Simulation summary

At the r²SCAN level, HfZrO4 (I41md) (remark: signs depend on the cell's orientation) shows an electrons' part of the Pockels coefficient (r13) of 0.00 pm/V, an electrons' part of the Pockels coefficient (r51) of 0.00 pm/V and an electrons' part of the Pockels coefficient (r33) of 0.01 pm/V.

At the r²SCAN level, orthorhombic yttrium silver selenide YAgSe2 (P212121) (remark: signs depend on the cell's orientation) shows an electrons' part of the Pockels coefficient (r63) of 0.05 pm/V, an electrons' part of the Pockels coefficient (r41) of 0.05 pm/V and an electrons' part of the Pockels coefficient (r52) of 0.05 pm/V.